First-principles data

Calculations on ScAsO3 [R3c] with DFT-HSE06 yield a computed least direct gap of 2.24 eV and a computed band gap with spin-orbit coupling of 2.18 eV. Calculations on a (013)-oriented surface of rubidium silver niobium selenide (Rb2AgNbSe4) [Fddd] with r²SCAN+rVV10 yield a surface energy of 0.3 J/m2. With DFT-r2SCAN, we obtain for Ti2NCl2 [P-3m1] a net magnetic moment of 0.0 μB/atom. With DFT (LDA), we obtain for Zr6O2N [Pnnm] a bulk modulus of 179 GPa. Calculations on a (001)-oriented surface of Mn4Rh3Ga2 intermetallic [P-1] with DFT-r2SCAN yield a surface energy of 1.7 J/m2. Calculations on hexagonal perovskite barium nickelate with r²SCAN+U+rVV10 yield an electrons' least distance to the next band, among the states near their edge of 0.00 eV, an electron mass in the lightest direction of 1.19 mₑ, an electron mass in the heaviest direction of 3.09 mₑ, a distance from the electrons' edge to the other spin's of 0.00 eV, an electrons' distance to the next band at their edge of 0.28 eV and a holes' least distance to the next band, among the states near their edge of 0.00 eV. Calculations on a (301)-oriented surface of strontium titanium tantalum carbide (SrTi7Ta8C16) [P-1] with DFT-r2SCAN yield a surface energy of 1.3 J/m2. With DFT-r2SCAN, we obtain for BeIn2SiN4 [I-42m] a density of 5.75 g/cm³, an energy above competing phases of 196 meV/atom and a cohesive energy of 4.61 eV/atom. With DFT-r2SCAN, we obtain for LiNi3Ga4 intermetallic [Im-3m] a density of 7.90 g/cm³, an energy above competing phases of 91 meV/atom, a cohesive energy of 3.68 eV/atom and a states at Fermi level of 0.32 per eV per atom. Calculations on Pr3Si2S8Cl [C2/c] with DFT-r2SCAN yield a formation energy of -1.8 eV/atom. Calculations on a (013)-oriented surface of tungsten silicide (W2Si) [Fddd] with DFT-PBEsol yield a work function of 4.7 eV. Calculations on HfTi2N [C2/m] with DFT-r2SCAN yield a shear modulus of 93 GPa and a Young's modulus of 233 GPa. Calculations on copper beryllium tin sulfide (Cu2BeSnS4) [I-42m] with DFT-r2SCAN yield a formation energy of -0.6 eV/atom. Calculations on pyrite-type platinum diphosphide with a search for surface states (r²SCAN) yield a computed reach of empty surface states into the gap of 0.77 eV, a computed reach of filled surface states into the gap of 0.36 eV and a computed part of the gap that surface states fill of 1.14 eV. Calculations on SiAsS [Pnna] with DFT-HSE06 yield a computed least direct gap of 3.22 eV and a computed band gap with spin-orbit coupling of 2.98 eV. With r²SCAN+rVV10, we obtain for Ag2CdGeTeS3(001) surface [Cm] (remark: may be polar) a surface energy of 0.9 J/m2.